Compound, Case, Theory, Remark, Nuclear quadrupole coupling constant C_Q of ¹⁷O [MHz]
a-InGaZnO4 obtained at a quenching rate of 270 K ps⁻¹, "O atom (bonded to 3 In and 1 Ga at 1.88 to 2.32 Å), undefected host, quenched structure no. 8", r2SCAN with semicore states, "such values missed their lab check; a learned potential made the glass; the sign means little, as η is near 1", -1.98